Calculated properties

Formula & Theory & Remark & Result \\
\hline
reaction Ta(N(CH3)2)2N* → Ta(N(CH3)2)2* + N* on N-terminated ε-TaN(10-11) & rev-vdW-DF2 & the saddle has no imaginary mode on a rigid slab & d(Ta–N) at the transition state for the bond being cleaved 3.38 Å; net adsorbate charge at the transition state from Bader analysis -0.63 e; ZPVE correction to the forward barrier height -0.05 eV \\
reaction Ta((CH3)3CN)(N(CH3)2)3* → Ta(N(CH3)2)3* + (CH3)3CN* on Si-terminated TaSi2(10-12) & rev-vdW-DF2 & - & d(Ta–N) at the transition state for the bond being cleaved 3.10 Å; ν‡ (magnitude of the imaginary frequency, fixed slab) 62 cm^-1; net adsorbate charge at the transition state from Bader analysis -1.71 e; ZPVE correction to the forward barrier height -0.05 eV \\
reaction Ta(N(CH3)2)2* + H* → Ta(N(CH3)2)* + HN(CH3)2* on Al-terminated Al3Ta(110) & rev-vdW-DF2 & the saddle is only one stage's, and another may be higher; DFT didn't follow the whole path & d(Ta–N) at the transition state for the bond being cleaved 3.22 Å; nitrogen-hydrogen distance in the activated complex (bond being formed) 1.03 Å; ν‡ (magnitude of the imaginary frequency, fixed slab) 112 cm^-1; net adsorbate charge at the transition state from Bader analysis -0.14 e; ZPVE correction to the forward barrier height 0.14 eV \\